Computed values

[rev-vdW-DF2//r2SCAN+rVV10] Si(100)-(2×1), with one H on each dimer atom, etch step (*Si)2(*SiH)Si(OCH3) + HCl(g) → (*Si)2SiCl(OCH3) + *SiH2 (HCl breaking the Si-Si dimer bond), 1.18 nm² cell (remark: r2SCAN+rVV10 missed its lab check on barriers): activation energy Ea with respect to the adsorbed reactant state = 1.21 eV, transition state energy ETS referenced to the free reactants = 0.84 eV, Ea,rev = 1.78 eV
[r2SCAN+rVV10] α-quartz SiO2(10-10) with 7.6 × 10¹⁴ vicinal silanols cm⁻², etch step (*O)SiF3 + HCl(g) → *OH + SiClF3(g) (HCl breaking the last Si-O back bond; once the site has reacted with 2 HF), 1.31 nm² supercell (remark: this method missed its lab check on barriers; a higher saddle may lie on the way): activation energy Ea with respect to the adsorbed reactant state = 1.42 eV, transition state energy ETS referenced to the free reactants = 0.97 eV, backward barrier from the surface-bound products = 0.96 eV
[r2SCAN+rVV10] H/Ge(111) at a coverage of one H on every top-layer Ge atom, etch step (*Ge)GeH2(OH) + H2O(g) → *GeH + GeH2(OH)2(g) (H2O breaking the last Ge-Ge back bond), 1.25 nm² supercell (remark: this method missed its lab check on barriers): activation energy Ea with respect to the adsorbed reactant state = 1.57 eV, transition state energy ETS referenced to the free reactants = 1.21 eV, backward barrier from the surface-bound products = 1.11 eV
[HSE06-D3(BJ)//r2SCAN+rVV10 with a ωB97M-V cluster correction] β-Si3N4(10-10) with 4.5 NH2 and 4.5 NH per nm², etch step (*N)3Si(NH2) + HCl(g) → (*N)2SiCl(NH2) + *NH (HCl breaking the Si-N back bond), 1.32 nm² cell (remark: r2SCAN+rVV10 missed its lab check on barriers; a higher saddle may lie on the way; a proton is already shared or passed in the adsorbed state; the saddle covers only a later part of the step): activation energy Ea with respect to the adsorbed reactant state = 2.29 eV